According to r²SCAN+rVV10, the reaction O-H* + HfCp(NMe2)3 → O-Hf(C5H5)(NMe2)2* + HNMe2 (HfCp(NMe2)3 = (cyclopentadienyl)tris(dimethylamido)hafnium) at a full inhibitor layer of benzotriazole (bound by benzotriazole + OH* → C6H4N3* + H2O; 4.2 per nm²) on OH-terminated amorphous HfO2 (6.7 OH nm⁻²) (surface cell area 1.19 nm²) (remark: not checked against measurements; a surface atom is drawn up, over an unknown barrier; from a constrained structure, not a true saddle; one patch of a glass that a learned potential made) has an E_TS − E(separated reactants) of 3.57 eV, an activation barrier relative to the adsorbed state of 4.52 eV and a ΔE_TS = E_TS(with inhibitor) − E_TS(without inhibitor), best site on each surface of 5.30 eV.
At the rev-vdW-DF2//r²SCAN+rVV10 level, the reaction MoO2(acac)2 → C10H13MoO6* + H* (by C-H scission; MoO2(acac)2 = bis(acetylacetonato)dioxomolybdenum) at a full inhibitor layer of acetylacetone (enol) (bound by Hacac → C5H7O2* + ½ H2; 2.7 per nm²) on pristine W(110) (surface cell area 1.48 nm²) (remark: not checked against measurements) shows an E_TS − E(separated reactants) of 0.75 eV, an activation barrier relative to the adsorbed state of 1.50 eV, a ΔE_TS = E_TS(with inhibitor) − E_TS(without inhibitor), best site on each surface of 6.17 eV and an energy of the adsorbed products relative to the separated reactants of 0.42 eV.
According to ωB97M-V//r²SCAN+rVV10, the reaction O-H* + HfCl4 → O-HfCl3* + HCl at a full inhibitor layer of trimethoxy(propyl)silane (bound by Si(nPr)(OMe)3 + H* → SiC5H13O2* + CH4O; 2.0 per nm²) on amorphous WO3 with an OH density of 4.1 nm⁻², as a model of native W oxide (surface cell area 1.46 nm²) (remark: not checked against measurements; a higher saddle may lie on the way; an unconfirmed saddle; one patch of a glass that a learned potential made) has an E_TS − E(separated reactants) of -0.06 eV, an activation barrier relative to the adsorbed state of 1.04 eV and a ΔE_TS = E_TS(with inhibitor) − E_TS(without inhibitor), best site on each surface of 0.65 eV.
According to r²SCAN+rVV10, the reaction Hf(NEtMe)4 → Hf(NEtMe)3* + NEtMe* (Hf(NEtMe)4 = tetrakis(ethylmethylamido)hafnium) on non-crystalline Al2O3 with an areal fluorine density of 7.2 atoms nm⁻² (surface cell area 2.22 nm²) (remark: this method missed its lab check on barriers; one patch of a glass that a learned potential made; the slab has a lower form) has an E_TS − E(separated reactants) of -2.24 eV.
At the rev-vdW-DF2//r²SCAN+rVV10 level, the reaction Ru(C6H6)(chd) → C12H13Ru* + H* (by C-H scission; Ru(C6H6)(chd) = (benzene)(1,3-cyclohexadiene)ruthenium) at a full inhibitor layer of butanethiol (bound by BuSH → C4H9S* + ½ H2; 6.1 per nm²), less one molecule per cell, on bare Cu(111) (1.48 nm² cell) (remark: not checked against measurements) shows an E_TS − E(separated reactants) of 2.51 eV, an activation barrier relative to the adsorbed state of 3.01 eV, a ΔE_TS = E_TS(with inhibitor) − E_TS(without inhibitor), best site on each surface of 2.20 eV and an energy of the adsorbed products relative to the separated reactants of 2.10 eV.
At the rev-vdW-DF2//r²SCAN+rVV10 level, the reaction Ru(EtCp)2 → RuC14H17* + H* (Ru(EtCp)2 = bis(ethylcyclopentadienyl)ruthenium) at a full inhibitor layer of butanethiol (bound by BuSH → C4H9S* + H*; 0.7 per nm²) on dried amorphous SiO2 surface exposing strained Si sites (free OH density 1.4 nm⁻²) (surface cell area 1.45 nm²) (remark: not checked against measurements; from a constrained structure, not a true saddle; one patch of a glass that a learned potential made; the slab has a lower form) shows an E_TS − E(separated reactants) of 1.08 eV and an activation barrier relative to the adsorbed state of 1.90 eV.
At the r²SCAN+rVV10 level, the reaction O-H* + MoCl5 → O-MoCl4* + HCl at a full inhibitor layer of aniline (bound by aniline + OH* → C6H6N* + H2O; 3.3 per nm²) on hexagonal-phase La2O3(0001) hydroxylated to 10.0 OH groups/nm² (surface cell area 1.20 nm²) (remark: not checked against measurements; a surface atom is drawn up, over an unknown barrier; from a constrained structure, not a true saddle; the reference layer relaxed to a lower form; the slab has a lower form; the surface has many forms, and lower ones may exist; the true top may be higher) shows an E_TS − E(separated reactants) of 0.06 eV and a ΔE_TS = E_TS(with inhibitor) − E_TS(without inhibitor), best site on each surface of 3.73 eV.
At the rev-vdW-DF2//r²SCAN+rVV10 level, the reaction [C4H10O3P]* + Ru(tmm)(CO)3 → [C4H10O3P]Ru(tmm)(CO)2* + CO (Ru(tmm)(CO)3 = tricarbonyl(trimethylenemethane)ruthenium) at a full inhibitor layer of butylphosphonic acid (bound by BuPO3H2 → PC4H10O3* + ½ H2; 5.4 per nm²) on pristine Co(0001) (surface cell area 1.47 nm²) (remark: not checked against measurements; a structure isn't fully relaxed; from a constrained structure, not a true saddle) shows an E_TS − E(separated reactants) of 6.78 eV and an activation barrier relative to the adsorbed state of 7.07 eV.
According to rev-vdW-DF2//r²SCAN+rVV10, the reaction Hf(NMe2)4 → Hf(NMe2)3* + NMe2* (Hf(NMe2)4 = tetrakis(dimethylamido)hafnium) at a full inhibitor layer of butylphosphonic acid (bound by BuPO3H2 → PC4H10O3* + ½ H2; 4.8 per nm²), less one molecule per cell, on pristine Pt(111) (surface cell area 1.67 nm²) (remark: not checked against measurements; a surface atom is drawn up, over an unknown barrier; from a constrained structure, not a true saddle; the reference layer relaxed to a lower form) has an E_TS − E(separated reactants) of 3.28 eV, an activation barrier relative to the adsorbed state of 4.47 eV and a ΔE_TS = E_TS(with inhibitor) − E_TS(without inhibitor), best site on each surface of 5.83 eV.
According to rev-vdW-DF2//r²SCAN+rVV10, the reaction [C9H21NO3Si]H* + Hf(NMe2)4 → [C9H21NO3Si]Hf(NMe2)3* + HNMe2 (Hf(NMe2)4 = tetrakis(dimethylamido)hafnium) at a full inhibitor layer of (3-aminopropyl)triethoxysilane (bound by APTES → SiC9H22NO3* + H*; 1.7 per nm²) on amorphous Si3N4 with 4.3 NH2 and 4.3 NH per nm² (1.16 nm² cell) (remark: not checked against measurements; an unconfirmed saddle; its edge-sharing tetrahedra may be unusually reactive; one patch of a glass that a learned potential made; the reference layer relaxed to a lower form; the slab has a lower form) has an E_TS − E(separated reactants) of 0.12 eV and an activation barrier relative to the adsorbed state of 0.91 eV.
At the rev-vdW-DF2//r²SCAN+rVV10 level, the reaction Hf(NMe2)4 → C8H23HfN4* + H* (by C-H scission; Hf(NMe2)4 = tetrakis(dimethylamido)hafnium) at a full inhibitor layer of butyltrihydroxysilane (bound by Si(nBu)(OH)3 → SiC4H11O3* + ½ H2; 5.1 per nm²), less one molecule per cell, on pristine Ru(0001) (surface cell area 1.57 nm²) (remark: not checked against measurements; from a constrained structure, not a true saddle; the reference layer relaxed to a lower form) shows an E_TS − E(separated reactants) of 2.32 eV, an activation barrier relative to the adsorbed state of 2.85 eV and a ΔE_TS = E_TS(with inhibitor) − E_TS(without inhibitor), best site on each surface of 5.16 eV.
At the optB88-vdW//r²SCAN+rVV10 level, the reaction MoO2(acac)2 → C10H13MoO6* + H* (by C-H scission, with the H going to the surface's N; MoO2(acac)2 = bis(acetylacetonato)dioxomolybdenum) on bare cubic TaN(100), distorted (1.54 nm² cell) (remark: r2SCAN+rVV10 missed its lab check on barriers; a structure isn't fully relaxed; crowded by its periodic images; its electronic state is in doubt; other bonds change too; the ideal slab's distortion is peculiar to this cell) shows an E_TS − E(separated reactants) of -6.39 eV.
At the ωB97M-V//r²SCAN+rVV10 level, the reaction O-H* + Zr(NMe2)4 → O-Zr(NMe2)3* + HNMe2 (Zr(NMe2)4 = tetrakis(dimethylamido)zirconium) at a full inhibitor layer of butanethiol (bound by BuSH + OH* → C4H9S* + H2O; 3.0 per nm²), less one molecule per cell, on hydroxylated monoclinic ZrO2(-111), with 4.5 bridging OH per nm² (1.33 nm² cell) (remark: not checked against measurements; an unconfirmed saddle; other bonds change too) shows an E_TS − E(separated reactants) of -1.39 eV, an activation barrier relative to the adsorbed state of 0.46 eV and a ΔE_TS = E_TS(with inhibitor) − E_TS(without inhibitor), best site on each surface of 1.31 eV.
According to optB88-vdW//r²SCAN+rVV10, the reaction Mo(CO)6 → Mo(CO)5* + CO* at a full inhibitor layer of pyrrole (bound by pyrrole → C4H4N* + ½ H2; 3.9 per nm²) on bare TiN(100) (1.78 nm² cell) (remark: not checked against measurements; from a constrained structure, not a true saddle; the inhibitors move aside, over an unknown barrier) has an E_TS − E(separated reactants) of 1.53 eV, an activation barrier relative to the adsorbed state of 2.23 eV and a ΔE_TS = E_TS(with inhibitor) − E_TS(without inhibitor), best site on each surface of 2.34 eV.
According to rev-vdW-DF2//r²SCAN+rVV10, the reaction [C4H9S]* + AlCl3 → Cl* + [C4H9S]AlCl2* at a full inhibitor layer of butanethiol (bound by BuSH → C4H9S* + ½ H2; 5.9 per nm²), less one molecule per cell, on pristine Mo(110) (surface cell area 1.54 nm²) (remark: not checked against measurements; the top may be a constrained point on the way into the layer) has an E_TS − E(separated reactants) of 0.09 eV.
According to optB88-vdW//r²SCAN+rVV10, the reaction MoO2Cl2 → MoOCl* + O* + Cl* (in which further bonds part too) on uncovered WC(0001) terminated by W (surface cell area 0.88 nm²) (remark: r2SCAN+rVV10 missed its lab check on barriers; a lower path may exist; a structure isn't fully relaxed; other bonds change too) has an E_TS − E(separated reactants) of -3.09 eV.
According to rev-vdW-DF2//r²SCAN+rVV10, the reaction O-H* + Ti(NMe2)4 → O-Ti(NMe2)3* + HNMe2 (Ti(NMe2)4 = tetrakis(dimethylamido)titanium) on Ru(0001) surface covered by disordered RuO2 with 3.8 OH/nm² (Ru native-oxide model) (surface cell area 1.57 nm²) (remark: r2SCAN+rVV10 missed its lab check on barriers; a structure isn't fully relaxed; its electronic state is in doubt; one patch of a glass that a learned potential made) has an E_TS − E(separated reactants) of -2.20 eV.
At the optB88-vdW//r²SCAN+rVV10 level, the reaction O-H* + Hf(NEtMe)4 → O-Hf(NEtMe)3* + HNEtMe (Hf(NEtMe)4 = tetrakis(ethylmethylamido)hafnium) on ZnO(0001) (wurtzite, hydroxylated, bridging OH 5.6/nm²) (surface cell area 1.08 nm²) (remark: r2SCAN+rVV10 missed its lab check on barriers; crowded by its periodic images; other bonds change too; the polar slab has an unscreened field) shows an E_TS − E(separated reactants) of -2.66 eV.
At the rev-vdW-DF2//r²SCAN+rVV10 level, the reaction [C4H9S]* + MoCl5 → Cl* + [C4H9S]MoCl4 at a full inhibitor layer of butanethiol (bound by BuSH → C4H9S* + ½ H2; 7.0 per nm²), less one molecule per cell, on pristine Rh(111) (surface cell area 0.99 nm²) (remark: not checked against measurements; a higher saddle may lie on the way; a lower path may exist; from a constrained structure, not a true saddle; its electronic state is in doubt; r2SCAN+rVV10's magnetism here may be an artefact; the reference layer relaxed to a lower form; the true top may be higher) shows an E_TS − E(separated reactants) of 2.66 eV.
According to HSE06-D3(BJ)//r²SCAN+rVV10, the reaction O-[C3H9Si]* + Ru(EtCp)2 → O-Ru(EtCp)* + [C3H9Si]EtCp (Ru(EtCp)2 = bis(ethylcyclopentadienyl)ruthenium) at a full inhibitor layer of (dimethylamino)trimethylsilane (bound by SiMe3(NMe2) + H* → SiC3H9* + C2H7N; 2.7 per nm²), less one molecule per cell, on amorphous MoO3 with 4.1 OH per nm² (a model of molybdenum's native oxide) (1.46 nm² cell) (remark: not checked against measurements; a lower path may exist; a structure isn't fully relaxed; from a constrained structure, not a true saddle; its electronic state is in doubt; one patch of a glass that a learned potential made) has an E_TS − E(separated reactants) of 4.94 eV and an activation barrier relative to the adsorbed state of 6.03 eV.
At the ωB97M-V//r²SCAN+rVV10 level, the reaction [C4H9S]* + HfCl4 → Cl* + [C4H9S]HfCl3 at a full inhibitor layer of butanethiol (bound by BuSH + NH2* → C4H9S* + NH3; 3.4 per nm²), less one molecule per cell, on Si(100)-(2×1) with one Si–NH2 and one Si–H per dimer and all Si–NH2 sites along the same edge of the row (surface cell area 1.18 nm²) (remark: not checked against measurements; an unconfirmed saddle) shows an E_TS − E(separated reactants) of -0.19 eV and an activation barrier relative to the adsorbed state of 1.45 eV.